First-principles data

Formula & Symmetry & Case & Method & Remark & Change in relaxed ideal work of fracture per Os atom (energy at the new surface minus that in the bulk, negative if embrittling) [eV] & Relative shift of the relaxed separation work from the pure-crystal value [%] \\
\hline
ruthenium & P63/mmc, no. 194 & (0001) cleavage through a layer of substitutional Os on Ru sites, osmium sheet concentration 3.95/nm², equivalent to 1 in every 4 primitive planar cells, neutral supercell, split at an interlayer distance of 2.13 Å & RPBE on rescaled r²SCAN geometries & the same calculation in r2SCAN missed its lab check & 0.14 & 1.8 \\